Relaxed structures from a DFT study of Se at the coincidence interface of Cu(111) with N-terminated TiN(111)

They can include metastable forms and reference structures, such as a clean host or a free molecule. Learned potentials proposed many of the starting structures, and made any amorphous part.

A slab (Cu83N36SeTi27), relaxed in r2SCAN with the first 30 atoms held:
147
Lattice="7.5849 4.3791 0 -7.5849 4.3791 0 0 0 34.14" pbc="T T F"
Ti -0.851 1.46 12.562
Ti -3.37 2.925 12.562
Ti 1.687 2.925 12.562
Ti -5.908 4.39 12.562
Ti -0.851 4.39 12.562
Ti 4.206 4.39 12.562
Ti -3.38 5.839 12.562
Ti 1.677 5.839 12.562
Ti -0.842 7.304 12.562
N -5.062 2.925 13.506
N -0.005 2.925 13.506
N 5.052 2.925 13.506
N -0.005 0.006 13.638
N -2.534 1.465 13.649
N 2.523 1.465 13.649
N -2.534 4.385 13.638
N 2.523 4.385 13.638
N -0.005 5.844 13.649
Cu -1.256 0.756 15.253
Cu -2.558 2.927 15.253
Cu 2.499 2.927 15.253
Cu -6.316 5.093 15.253
Cu -3.784 5.134 15.253
Cu -1.259 5.093 15.253
Cu 1.273 5.135 15.253
Cu 3.798 5.093 15.253
Cu -0.029 7.306 15.253
Cu -5.062 2.925 15.401
Cu -0.005 2.925 15.401
Cu 5.052 2.925 15.401
N -0.005 0.006 6.501
N -2.534 1.465 6.5
N 2.523 1.465 6.501
N -5.062 2.925 6.501
N -0.005 2.925 6.501
N 5.051 2.925 6.501
N -2.534 4.385 6.501
N 2.523 4.385 6.501
N -0.005 5.844 6.5
Ti 0.837 1.465 7.308
Ti -1.691 2.925 7.308
Ti 3.366 2.925 7.308
Ti -4.219 4.384 7.308
Ti 0.838 4.385 7.308
Ti 5.894 4.385 7.308
Ti -1.691 5.844 7.308
Ti 3.366 5.844 7.308
Ti 0.838 7.304 7.308
N -0.848 1.464 8.845
N -3.375 2.925 8.845
N 1.681 2.925 8.846
N -5.905 4.385 8.845
N -0.848 4.385 8.845
N 4.208 4.385 8.845
N -3.376 5.843 8.845
N 1.68 5.844 8.845
N -0.847 7.304 8.845
Ti -0.005 0.005 9.991
Ti -2.533 1.465 9.991
Ti 2.524 1.464 9.992
Ti -5.062 2.924 9.993
Ti -0.005 2.924 9.993
Ti 5.052 2.924 9.993
Ti -2.533 4.384 9.991
Ti 2.524 4.384 9.991
Ti -0.005 5.844 9.992
N 0.838 1.465 11.236
N -1.69 2.925 11.236
N 3.366 2.925 11.236
N -4.219 4.384 11.236
N 0.838 4.384 11.236
N 5.894 4.384 11.236
N -1.69 5.844 11.236
N 3.366 5.844 11.236
N 0.838 7.304 11.236
Cu -0.004 0.004 17.309
Cu -2.534 4.383 17.308
Cu 2.524 4.383 17.309
Cu -1.281 2.195 17.355
Cu 1.265 2.183 17.354
Cu 3.774 2.195 17.355
Cu -5.055 4.393 17.352
Cu 0.001 4.395 17.352
Cu 5.06 4.395 17.354
Cu -1.265 6.562 17.354
Cu 1.246 6.573 17.353
Cu 3.793 6.561 17.353
Cu -2.534 1.462 19.422
Cu -0.007 1.458 19.408
Cu 2.523 1.462 19.422
Cu -6.327 3.655 19.407
Cu -3.794 3.655 19.407
Cu -1.271 3.658 19.407
Cu 1.263 3.655 19.408
Cu 3.784 3.656 19.409
Cu 6.32 3.655 19.407
Cu -2.534 5.838 19.409
Cu -0.005 5.841 19.423
Cu 2.522 5.837 19.409
Cu -1.266 0.733 21.479
Cu 1.261 0.734 21.482
Cu -5.058 2.925 21.471
Cu -2.529 2.924 21.472
Cu -0.002 2.923 21.473
Cu 2.527 2.925 21.475
Cu 5.056 2.923 21.473
Cu -3.792 5.113 21.483
Cu -1.266 5.112 21.481
Cu 1.264 5.114 21.484
Cu 3.79 5.114 21.482
Cu -0.002 7.305 21.472
Cu -3.796 2.202 23.544
Cu -1.274 2.189 23.543
Cu 1.261 2.193 23.539
Cu 3.792 2.193 23.54
Cu -5.06 4.382 23.542
Cu -2.525 4.377 23.545
Cu -0.002 4.38 23.542
Cu 2.526 4.384 23.541
Cu 5.054 4.381 23.543
Cu 7.575 4.377 23.544
Cu -1.259 6.567 23.544
Cu 1.261 6.58 23.544
Cu -0.002 1.462 25.59
Cu 2.529 1.476 25.592
Cu -1.249 3.64 25.605
Cu 1.275 3.647 25.593
Cu 3.781 3.646 25.589
Cu 6.304 3.642 25.605
Cu -6.324 3.672 25.605
Cu -3.793 3.67 25.607
Cu -2.527 5.839 25.594
Cu 0.015 5.834 25.606
Cu 2.526 5.845 25.593
Cu 5.039 5.833 25.603
Cu -1.263 0.733 27.617
Cu -5.057 2.92 27.623
Cu -2.529 2.921 27.64
Cu -1.266 5.111 27.623
Cu -0.001 7.301 27.64
Cu -0.006 2.923 27.653
Cu -6.323 5.105 27.653
Cu -3.789 5.103 27.659
Cu 1.259 5.119 27.659
Cu 3.794 5.116 27.651
Cu -2.524 7.3 27.652
Se 2.53 2.918 28.295

A slab (Cu83N36SeTi27), relaxed in r2SCAN with the first 30 atoms held:
147
Lattice="7.5849 4.3791 0 -7.5849 4.3791 0 0 0 34.14" pbc="T T F"
Ti -0.851 1.46 12.562
Ti -3.37 2.925 12.562
Ti 1.687 2.925 12.562
Ti -5.908 4.39 12.562
Ti -0.851 4.39 12.562
Ti 4.206 4.39 12.562
Ti -3.38 5.839 12.562
Ti 1.677 5.839 12.562
Ti -0.842 7.304 12.562
N -5.062 2.925 13.506
N -0.005 2.925 13.506
N 5.052 2.925 13.506
N -0.005 0.006 13.638
N -2.534 1.465 13.649
N 2.523 1.465 13.649
N -2.534 4.385 13.638
N 2.523 4.385 13.638
N -0.005 5.844 13.649
Cu -1.256 0.756 15.253
Cu -2.558 2.927 15.253
Cu 2.499 2.927 15.253
Cu -6.316 5.093 15.253
Cu -3.784 5.134 15.253
Cu -1.259 5.093 15.253
Cu 1.273 5.135 15.253
Cu 3.798 5.093 15.253
Cu -0.029 7.306 15.253
Cu -5.062 2.925 15.401
Cu -0.005 2.925 15.401
Cu 5.052 2.925 15.401
N -0.005 0.006 6.501
N -2.534 1.465 6.501
N 2.523 1.466 6.501
N -5.062 2.925 6.501
N -0.005 2.925 6.501
N 5.051 2.925 6.501
N -2.534 4.385 6.501
N 2.523 4.385 6.501
N -0.005 5.845 6.501
Ti 0.837 1.466 7.309
Ti -1.691 2.925 7.309
Ti 3.366 2.925 7.309
Ti -4.219 4.385 7.309
Ti 0.837 4.385 7.309
Ti 5.894 4.385 7.309
Ti -1.691 5.845 7.309
Ti 3.366 5.845 7.309
Ti 0.837 7.304 7.309
N -0.848 1.465 8.846
N -3.375 2.925 8.846
N 1.681 2.925 8.846
N -5.905 4.385 8.846
N -0.848 4.385 8.846
N 4.208 4.385 8.846
N -3.377 5.844 8.846
N 1.68 5.844 8.846
N -0.847 7.304 8.846
Ti -0.005 0.005 9.992
Ti -2.533 1.464 9.992
Ti 2.523 1.465 9.992
Ti -5.061 2.924 9.993
Ti -0.005 2.924 9.993
Ti 5.052 2.924 9.993
Ti -2.533 4.384 9.992
Ti 2.524 4.384 9.992
Ti -0.005 5.844 9.992
N 0.838 1.465 11.237
N -1.69 2.924 11.236
N 3.366 2.924 11.236
N -4.219 4.384 11.236
N 0.837 4.384 11.236
N 5.894 4.384 11.236
N -1.69 5.844 11.236
N 3.366 5.844 11.236
N 0.838 7.304 11.236
Cu -0.003 0.004 17.309
Cu -2.534 4.388 17.309
Cu 2.526 4.386 17.306
Cu -1.281 2.196 17.354
Cu 1.265 2.182 17.352
Cu 3.776 2.196 17.354
Cu -5.055 4.394 17.356
Cu 0.001 4.397 17.351
Cu 5.061 4.398 17.354
Cu -1.265 6.564 17.356
Cu 1.248 6.575 17.355
Cu 3.796 6.564 17.354
Cu -2.527 1.469 19.429
Cu -0.004 1.46 19.406
Cu 2.525 1.465 19.421
Cu -6.326 3.655 19.413
Cu -3.79 3.658 19.411
Cu -1.271 3.661 19.406
Cu 1.268 3.659 19.396
Cu 3.79 3.661 19.407
Cu 6.323 3.658 19.411
Cu -2.536 5.843 19.413
Cu -0.005 5.846 19.421
Cu 2.528 5.843 19.407
Cu -1.256 0.738 21.489
Cu -5.047 2.93 21.481
Cu -2.524 2.935 21.489
Cu 0.003 2.929 21.457
Cu 2.537 2.93 21.466
Cu 5.063 2.934 21.481
Cu -6.317 5.107 21.478
Cu -3.79 5.119 21.488
Cu -1.271 5.126 21.478
Cu 1.27 5.123 21.466
Cu 3.806 5.125 21.48
Cu 0.002 7.308 21.488
Cu -1.272 2.193 23.549
Cu 1.267 2.164 23.493
Cu -0.027 4.407 23.493
Cu 2.565 4.408 23.496
Cu -3.774 6.573 23.547
Cu 1.27 6.595 23.547
Cu 0.002 0.008 23.565
Cu -3.787 2.203 23.564
Cu -5.05 4.387 23.563
Cu -2.527 4.388 23.565
Cu 5.064 4.389 23.564
Cu -1.261 6.583 23.563
Cu -0.017 1.434 25.646
Cu -2.525 1.47 25.639
Cu -6.314 3.662 25.641
Cu -3.787 3.661 25.637
Cu -1.301 3.66 25.646
Se 1.269 3.66 25.564
Cu 3.841 3.661 25.647
Cu 6.327 3.66 25.637
Cu -5.03 5.815 25.643
Cu -2.521 5.851 25.641
Cu -0.014 5.886 25.643
Cu 2.555 5.887 25.647
Cu -1.261 0.741 27.692
Cu 1.269 0.742 27.723
Cu -5.052 2.932 27.69
Cu -2.524 2.929 27.692
Cu 5.062 2.929 27.69
Cu -3.786 5.119 27.688
Cu -1.258 5.119 27.723
Cu 3.796 5.119 27.727
Cu 0.005 7.311 27.688
Cu -0.018 2.917 27.81
Cu 2.556 2.917 27.81
Cu 1.269 5.146 27.81

A slab (Cu84N36SeTi27), relaxed in r2SCAN with the first 30 atoms held:
148
Lattice="7.5849 4.3791 0 -7.5849 4.3791 0 0 0 34.14" pbc="T T F"
Ti -0.851 1.46 12.562
Ti -3.37 2.925 12.562
Ti 1.687 2.925 12.562
Ti -5.908 4.39 12.562
Ti -0.851 4.39 12.562
Ti 4.206 4.39 12.562
Ti -3.38 5.839 12.562
Ti 1.677 5.839 12.562
Ti -0.842 7.304 12.562
N -5.062 2.925 13.506
N -0.005 2.925 13.506
N 5.052 2.925 13.506
N -0.005 0.006 13.638
N -2.534 1.465 13.649
N 2.523 1.465 13.649
N -2.534 4.385 13.638
N 2.523 4.385 13.638
N -0.005 5.844 13.649
Cu -1.256 0.756 15.253
Cu -2.558 2.927 15.253
Cu 2.499 2.927 15.253
Cu -6.316 5.093 15.253
Cu -3.784 5.134 15.253
Cu -1.259 5.093 15.253
Cu 1.273 5.135 15.253
Cu 3.798 5.093 15.253
Cu -0.029 7.306 15.253
Cu -5.062 2.925 15.401
Cu -0.005 2.925 15.401
Cu 5.052 2.925 15.401
Se -1.336 2.309 5.092
N -2.419 1.503 6.362
N -0.096 2.844 6.363
N 2.504 1.461 6.516
N -5.046 2.913 6.478
N 5.064 2.939 6.516
N 2.518 4.393 6.467
N -0.003 5.825 6.477
N -0.001 8.756 6.543
N -2.529 4.377 6.573
Ti 3.363 2.929 7.327
Ti 0.828 4.386 7.275
Ti 3.369 5.853 7.276
Ti 0.856 7.272 7.334
Ti 0.869 1.407 7.41
Ti 5.928 4.327 7.411
Ti -4.23 4.389 7.354
Ti -1.69 5.856 7.354
Ti -1.735 3.002 7.56
N -0.85 1.466 8.84
N -3.385 2.92 8.82
N 1.663 2.927 8.791
N -5.905 4.379 8.812
N -0.84 4.391 8.819
N 4.215 4.402 8.791
N -3.381 5.85 8.833
N 1.685 5.834 8.771
N -0.841 7.3 8.812
Ti -0.007 0.009 10.028
Ti 2.529 1.471 10.008
Ti -5.053 2.919 9.992
Ti 0.007 2.916 10.021
Ti 5.043 2.923 10.008
Ti -2.54 4.395 10.034
Ti 2.528 4.375 9.982
Ti -0.004 5.834 9.99
Ti 5.052 5.829 10.021
N 0.843 1.463 11.243
N -1.69 2.924 11.242
N 3.365 2.926 11.237
N -4.222 4.381 11.24
N 0.843 4.386 11.232
N 5.894 4.379 11.243
N -1.686 5.845 11.24
N 3.361 5.84 11.232
N 0.842 7.297 11.231
Cu -0.005 0.006 17.307
Cu -2.533 4.385 17.307
Cu 2.523 4.385 17.307
Cu -1.281 2.196 17.353
Cu 1.265 2.184 17.353
Cu 3.775 2.196 17.353
Cu -5.054 4.396 17.353
Cu 0.002 4.396 17.353
Cu 5.059 4.395 17.353
Cu -1.263 6.563 17.354
Cu 1.247 6.575 17.353
Cu 3.793 6.563 17.353
Cu -2.534 1.465 19.422
Cu -0.007 1.46 19.408
Cu 2.523 1.465 19.422
Cu -6.329 3.658 19.407
Cu -3.793 3.656 19.407
Cu -1.272 3.658 19.407
Cu 1.264 3.656 19.407
Cu 3.784 3.658 19.407
Cu 6.32 3.656 19.407
Cu -2.535 5.839 19.408
Cu -0.005 5.845 19.422
Cu 2.522 5.84 19.408
Cu -1.267 0.736 21.479
Cu 1.259 0.735 21.479
Cu -5.06 2.926 21.47
Cu -2.532 2.926 21.479
Cu -0.004 2.926 21.47
Cu 2.525 2.926 21.479
Cu 5.053 2.926 21.47
Cu -3.795 5.115 21.479
Cu -1.269 5.115 21.479
Cu 1.261 5.115 21.479
Cu 3.787 5.114 21.479
Cu -0.004 7.306 21.479
Cu -0.004 0.006 23.543
Cu -3.797 2.196 23.542
Cu -1.267 2.196 23.542
Cu 1.26 2.196 23.542
Cu 3.789 2.196 23.541
Cu -5.061 4.385 23.542
Cu -2.533 4.385 23.543
Cu -0.004 4.385 23.542
Cu 2.524 4.385 23.543
Cu 5.053 4.385 23.542
Cu -1.269 6.575 23.542
Cu 1.261 6.575 23.541
Cu -2.53 1.467 25.601
Cu -0.001 1.467 25.602
Cu 2.527 1.468 25.601
Cu -6.322 3.657 25.602
Cu -3.794 3.657 25.602
Cu -1.266 3.657 25.602
Cu 1.263 3.657 25.602
Cu 3.791 3.657 25.602
Cu 6.319 3.657 25.602
Cu -2.53 5.846 25.602
Cu -0.001 5.847 25.601
Cu 2.527 5.846 25.602
Cu -1.267 0.736 27.642
Cu 1.261 0.736 27.642
Cu -5.059 2.926 27.643
Cu -2.531 2.926 27.643
Cu -0.003 2.926 27.643
Cu 2.525 2.926 27.643
Cu 5.054 2.926 27.643
Cu -3.796 5.116 27.642
Cu -1.267 5.116 27.642
Cu 1.261 5.115 27.642
Cu 3.789 5.115 27.643
Cu -0.003 7.305 27.642

A slab (Cu84N36SeTi27), relaxed in r2SCAN with the first 30 atoms held:
148
Lattice="7.5849 4.3791 0 -7.5849 4.3791 0 0 0 34.14" pbc="T T F"
Ti -0.851 1.46 12.562
Ti -3.37 2.925 12.562
Ti 1.687 2.925 12.562
Ti -5.908 4.39 12.562
Ti -0.851 4.39 12.562
Ti 4.206 4.39 12.562
Ti -3.38 5.839 12.562
Ti 1.677 5.839 12.562
Ti -0.842 7.304 12.562
N -5.062 2.925 13.506
N -0.005 2.925 13.506
N 5.052 2.925 13.506
N -0.005 0.006 13.638
N -2.534 1.465 13.649
N 2.523 1.465 13.649
N -2.534 4.385 13.638
N 2.523 4.385 13.638
N -0.005 5.844 13.649
Cu -1.256 0.756 15.253
Cu -2.558 2.927 15.253
Cu 2.499 2.927 15.253
Cu -6.316 5.093 15.253
Cu -3.784 5.134 15.253
Cu -1.259 5.093 15.253
Cu 1.273 5.135 15.253
Cu 3.798 5.093 15.253
Cu -0.029 7.306 15.253
Cu -5.062 2.925 15.401
Cu -0.005 2.925 15.401
Cu 5.052 2.925 15.401
Se 1.682 2.924 5.436
N 2.454 1.586 6.381
N 0.135 2.924 6.381
N 2.454 4.263 6.38
N 0.012 0.034 6.537
N -2.537 1.472 6.455
N -5.052 2.925 6.457
N 5.018 2.925 6.537
N -2.538 4.377 6.455
N 0.012 5.815 6.537
Ti -1.71 2.925 7.289
Ti -4.208 4.366 7.291
Ti 5.896 4.383 7.337
Ti -1.689 5.845 7.337
Ti 3.377 5.862 7.291
Ti 0.836 7.304 7.338
Ti 0.787 1.377 7.581
Ti 3.468 2.924 7.582
Ti 0.788 4.472 7.581
N -3.374 2.924 8.707
N -0.86 1.48 8.785
N -5.885 4.382 8.787
N -0.86 4.37 8.785
N 4.202 4.404 8.786
N -3.383 5.824 8.785
N 1.7 5.846 8.786
N -0.847 7.304 8.818
N 1.682 2.925 8.851
Ti 2.519 1.473 10.045
Ti 0.005 2.924 10.044
Ti 5.064 2.924 10.022
Ti -2.523 4.4 9.97
Ti 2.519 4.376 10.045
Ti 7.574 4.373 10.022
Ti 5.062 5.827 9.97
Ti -0.01 5.854 10.022
Ti 2.505 7.303 9.972
N 0.835 1.459 11.248
N -1.699 2.924 11.226
N 3.372 2.924 11.248
N -4.213 4.376 11.227
N 0.835 4.389 11.248
N 5.891 4.391 11.247
N -1.694 5.837 11.248
N 3.372 5.852 11.226
N 0.846 7.303 11.247
Cu -0.005 0.006 17.307
Cu -2.533 4.385 17.307
Cu 2.523 4.385 17.306
Cu -1.282 2.195 17.353
Cu 1.265 2.185 17.353
Cu 3.776 2.196 17.353
Cu -5.055 4.396 17.352
Cu 0.002 4.396 17.353
Cu 5.059 4.396 17.353
Cu -1.263 6.564 17.353
Cu 1.247 6.575 17.353
Cu 3.793 6.564 17.353
Cu -2.534 1.466 19.422
Cu -0.007 1.461 19.408
Cu 2.523 1.465 19.422
Cu -6.329 3.658 19.408
Cu -3.793 3.656 19.407
Cu -1.272 3.658 19.407
Cu 1.264 3.656 19.408
Cu 3.784 3.658 19.407
Cu 6.32 3.656 19.407
Cu -2.535 5.84 19.408
Cu -0.005 5.845 19.422
Cu 2.522 5.839 19.408
Cu -1.267 0.736 21.479
Cu 1.259 0.736 21.479
Cu -5.06 2.926 21.47
Cu -2.532 2.927 21.479
Cu -0.003 2.926 21.47
Cu 2.525 2.927 21.479
Cu 5.053 2.926 21.47
Cu -3.795 5.115 21.479
Cu -1.269 5.115 21.479
Cu 1.261 5.115 21.479
Cu 3.788 5.115 21.48
Cu -0.003 7.306 21.479
Cu -0.004 0.006 23.543
Cu -3.797 2.196 23.542
Cu -1.267 2.196 23.541
Cu 1.26 2.196 23.542
Cu 3.79 2.196 23.542
Cu -5.06 4.385 23.542
Cu -2.532 4.385 23.543
Cu -0.004 4.385 23.542
Cu 2.524 4.385 23.543
Cu 5.053 4.385 23.542
Cu -1.269 6.575 23.541
Cu 1.261 6.576 23.542
Cu -2.529 1.468 25.601
Cu -0.001 1.467 25.602
Cu 2.527 1.468 25.601
Cu -6.322 3.657 25.602
Cu -3.794 3.657 25.602
Cu -1.265 3.657 25.602
Cu 1.263 3.657 25.602
Cu 3.792 3.657 25.602
Cu 6.32 3.657 25.602
Cu -2.529 5.846 25.602
Cu -0.001 5.847 25.601
Cu 2.527 5.846 25.602
Cu -1.267 0.737 27.642
Cu 1.262 0.737 27.643
Cu -5.059 2.926 27.643
Cu -2.531 2.926 27.643
Cu -0.002 2.926 27.643
Cu 2.526 2.926 27.643
Cu 5.054 2.926 27.643
Cu -3.795 5.116 27.643
Cu -1.267 5.116 27.643
Cu 1.261 5.116 27.642
Cu 3.79 5.116 27.642
Cu -0.002 7.305 27.643

A slab (Cu84N36SeTi27), relaxed in r2SCAN with the first 30 atoms held:
148
Lattice="7.5849 4.3791 0 -7.5849 4.3791 0 0 0 34.14" pbc="T T F"
Ti -0.851 1.46 12.562
Ti -3.37 2.925 12.562
Ti 1.687 2.925 12.562
Ti -5.908 4.39 12.562
Ti -0.851 4.39 12.562
Ti 4.206 4.39 12.562
Ti -3.38 5.839 12.562
Ti 1.677 5.839 12.562
Ti -0.842 7.304 12.562
N -5.062 2.925 13.506
N -0.005 2.925 13.506
N 5.052 2.925 13.506
N -0.005 0.006 13.638
N -2.534 1.465 13.649
N 2.523 1.465 13.649
N -2.534 4.385 13.638
N 2.523 4.385 13.638
N -0.005 5.844 13.649
Cu -1.256 0.756 15.253
Cu -2.558 2.927 15.253
Cu 2.499 2.927 15.253
Cu -6.316 5.093 15.253
Cu -3.784 5.134 15.253
Cu -1.259 5.093 15.253
Cu 1.273 5.135 15.253
Cu 3.798 5.093 15.253
Cu -0.029 7.306 15.253
Cu -5.062 2.925 15.401
Cu -0.005 2.925 15.401
Cu 5.052 2.925 15.401
Se -0.01 2.928 4.643
N -0.005 2.925 6.431
N 0.004 0.014 6.507
N -2.531 1.477 6.507
N 2.511 1.462 6.507
N -5.062 2.925 6.499
N 5.051 2.925 6.501
N -2.531 4.373 6.507
N 2.511 4.389 6.507
N 0.003 5.836 6.507
Ti 3.366 2.925 7.319
Ti -4.222 4.382 7.322
Ti 5.893 4.385 7.319
Ti -1.692 5.845 7.32
Ti 3.363 5.848 7.322
Ti 0.841 7.305 7.321
Ti 0.867 1.413 7.377
Ti -1.752 2.925 7.376
Ti 0.867 4.438 7.376
N -0.845 1.471 8.829
N -3.37 2.925 8.822
N 1.674 2.925 8.829
N -5.907 4.39 8.822
N -0.845 4.379 8.829
N 4.209 4.384 8.834
N -3.376 5.845 8.834
N 1.677 5.839 8.822
N -0.849 7.304 8.834
Ti 2.527 1.471 10.003
Ti -5.061 2.924 10.001
Ti -0.004 2.924 10.003
Ti 5.052 2.924 9.994
Ti -2.528 4.39 10.002
Ti 2.527 4.377 10.002
Ti 7.573 4.385 10.002
Ti -0.012 5.843 10.002
Ti 5.057 5.837 10.002
N 0.839 1.464 11.237
N -1.691 2.924 11.237
N 3.368 2.924 11.239
N -4.22 4.382 11.234
N 0.838 4.385 11.237
N 5.894 4.382 11.239
N -1.691 5.845 11.239
N 3.366 5.845 11.235
N 0.84 7.303 11.234
Cu -0.005 0.006 17.307
Cu -2.533 4.385 17.307
Cu 2.523 4.385 17.307
Cu -1.281 2.196 17.353
Cu 1.265 2.185 17.354
Cu 3.775 2.196 17.353
Cu -5.054 4.396 17.353
Cu 0.002 4.396 17.353
Cu 5.059 4.396 17.353
Cu -1.263 6.564 17.354
Cu 1.247 6.575 17.353
Cu 3.793 6.564 17.354
Cu -2.534 1.466 19.422
Cu -0.007 1.461 19.408
Cu 2.523 1.466 19.422
Cu -6.329 3.658 19.408
Cu -3.793 3.657 19.408
Cu -1.272 3.659 19.408
Cu 1.264 3.657 19.408
Cu 3.784 3.658 19.407
Cu 6.32 3.657 19.408
Cu -2.535 5.84 19.408
Cu -0.005 5.845 19.422
Cu 2.522 5.84 19.408
Cu -1.267 0.737 21.479
Cu 1.259 0.736 21.48
Cu -5.06 2.927 21.47
Cu -2.532 2.927 21.479
Cu -0.003 2.927 21.471
Cu 2.525 2.927 21.479
Cu 5.053 2.927 21.47
Cu -3.795 5.116 21.479
Cu -1.269 5.116 21.48
Cu 1.261 5.116 21.479
Cu 3.788 5.116 21.48
Cu -0.003 7.307 21.479
Cu -0.004 0.007 23.543
Cu -3.797 2.197 23.542
Cu -1.267 2.197 23.542
Cu 1.26 2.197 23.542
Cu 3.79 2.197 23.542
Cu -5.06 4.386 23.542
Cu -2.532 4.386 23.543
Cu -0.004 4.386 23.542
Cu 2.524 4.386 23.543
Cu 5.053 4.386 23.542
Cu -1.268 6.576 23.542
Cu 1.261 6.577 23.542
Cu -2.529 1.469 25.601
Cu -0.001 1.468 25.602
Cu 2.527 1.469 25.601
Cu -6.322 3.658 25.602
Cu -3.794 3.658 25.602
Cu -1.265 3.658 25.602
Cu 1.263 3.658 25.602
Cu 3.791 3.658 25.602
Cu 6.32 3.658 25.602
Cu -2.529 5.848 25.602
Cu -0.001 5.848 25.601
Cu 2.527 5.848 25.602
Cu -1.267 0.738 27.643
Cu 1.261 0.738 27.643
Cu -5.059 2.927 27.643
Cu -2.531 2.927 27.643
Cu -0.003 2.927 27.643
Cu 2.526 2.927 27.643
Cu 5.054 2.927 27.643
Cu -3.795 5.117 27.643
Cu -1.267 5.117 27.643
Cu 1.261 5.117 27.643
Cu 3.79 5.117 27.643
Cu -0.003 7.307 27.643

A slab (Cu84N36SeTi27), relaxed in r2SCAN with the first 30 atoms held:
148
Lattice="7.5849 4.3791 0 -7.5849 4.3791 0 0 0 34.14" pbc="T T F"
Ti -0.851 1.46 12.562
Ti -3.37 2.925 12.562
Ti 1.687 2.925 12.562
Ti -5.908 4.39 12.562
Ti -0.851 4.39 12.562
Ti 4.206 4.39 12.562
Ti -3.38 5.839 12.562
Ti 1.677 5.839 12.562
Ti -0.842 7.304 12.562
N -5.062 2.925 13.506
N -0.005 2.925 13.506
N 5.052 2.925 13.506
N -0.005 0.006 13.638
N -2.534 1.465 13.649
N 2.523 1.465 13.649
N -2.534 4.385 13.638
N 2.523 4.385 13.638
N -0.005 5.844 13.649
Cu -1.256 0.756 15.253
Cu -2.558 2.927 15.253
Cu 2.499 2.927 15.253
Cu -6.316 5.093 15.253
Cu -3.784 5.134 15.253
Cu -1.259 5.093 15.253
Cu 1.273 5.135 15.253
Cu 3.798 5.093 15.253
Cu -0.029 7.306 15.253
Cu -5.062 2.925 15.401
Cu -0.005 2.925 15.401
Cu 5.052 2.925 15.401
Se -4.217 4.388 3.2
Ti -4.219 4.386 5.592
N 2.506 1.496 6.365
N -2.499 4.386 6.365
N 2.506 7.276 6.366
N -0.012 2.914 6.536
N 5.056 2.935 6.519
N 2.538 4.386 6.536
N 7.57 4.386 6.519
N 5.056 5.837 6.519
N -0.012 5.858 6.536
Ti 0.883 1.445 7.291
Ti 3.361 2.875 7.291
Ti -1.732 2.955 7.291
Ti 0.838 4.386 7.329
Ti -1.733 5.816 7.291
Ti 3.362 5.897 7.292
Ti 0.884 7.327 7.292
Ti 5.894 4.385 7.356
N 1.69 2.91 8.828
N -0.866 4.385 8.828
N 1.689 5.86 8.829
N -0.851 1.459 8.871
N -3.352 2.884 8.9
N -5.952 4.385 8.9
N 4.215 4.385 8.872
N -3.353 5.885 8.9
N -0.851 7.31 8.871
Ti -5.049 2.944 9.935
Ti -2.557 4.384 9.932
Ti -5.049 5.822 9.933
Ti -0.005 0.005 10.001
Ti -2.532 1.465 10.002
Ti -0.009 2.916 9.995
Ti 5.052 2.925 10.002
Ti 2.534 4.383 9.994
Ti -0.01 5.852 9.994
N 0.841 1.47 11.238
N -1.687 2.93 11.238
N 3.36 2.925 11.238
N -4.219 4.384 11.223
N 0.838 4.384 11.227
N -1.687 5.839 11.238
N 3.36 5.843 11.238
N 0.84 7.298 11.237
N 5.895 4.385 11.26
Cu -0.004 0.007 17.308
Cu -2.533 4.387 17.308
Cu 2.524 4.387 17.308
Cu -1.281 2.198 17.353
Cu 1.266 2.186 17.353
Cu 3.776 2.198 17.353
Cu -5.054 4.397 17.353
Cu 0.003 4.397 17.353
Cu 5.059 4.397 17.353
Cu -1.263 6.565 17.354
Cu 1.247 6.576 17.353
Cu 3.794 6.565 17.354
Cu -2.533 1.469 19.423
Cu -0.005 1.464 19.408
Cu 2.524 1.469 19.422
Cu -6.328 3.661 19.408
Cu -3.792 3.66 19.408
Cu -1.272 3.661 19.408
Cu 1.265 3.66 19.408
Cu 3.785 3.661 19.408
Cu 6.321 3.66 19.408
Cu -2.534 5.843 19.408
Cu -0.005 5.848 19.423
Cu 2.523 5.843 19.408
Cu -1.266 0.741 21.48
Cu 1.261 0.741 21.48
Cu -5.058 2.931 21.471
Cu -2.531 2.931 21.479
Cu -0.002 2.931 21.471
Cu 2.526 2.931 21.48
Cu 5.055 2.931 21.471
Cu -3.794 5.12 21.48
Cu -1.268 5.12 21.48
Cu 1.263 5.12 21.48
Cu 3.789 5.12 21.48
Cu -0.002 7.311 21.48
Cu -0.002 0.012 23.544
Cu -3.795 2.202 23.543
Cu -1.266 2.202 23.542
Cu 1.261 2.202 23.543
Cu 3.791 2.202 23.542
Cu -5.059 4.391 23.543
Cu -2.531 4.391 23.544
Cu -0.002 4.391 23.543
Cu 2.526 4.391 23.544
Cu 5.055 4.391 23.543
Cu -1.267 6.581 23.543
Cu 1.263 6.582 23.543
Cu -2.527 1.475 25.602
Cu 0.001 1.474 25.603
Cu 2.529 1.475 25.602
Cu -6.32 3.664 25.603
Cu -3.792 3.664 25.603
Cu -1.263 3.664 25.603
Cu 1.265 3.664 25.603
Cu 3.793 3.664 25.603
Cu 6.321 3.664 25.603
Cu -2.528 5.853 25.603
Cu 0.001 5.854 25.602
Cu 2.529 5.854 25.603
Cu -1.265 0.744 27.643
Cu 1.263 0.744 27.643
Cu -5.057 2.934 27.644
Cu -2.529 2.934 27.644
Cu -0.001 2.934 27.644
Cu 2.527 2.934 27.644
Cu 5.056 2.934 27.644
Cu -3.793 5.123 27.644
Cu -1.265 5.123 27.644
Cu 1.263 5.123 27.644
Cu 3.792 5.123 27.643
Cu -0.001 7.313 27.644
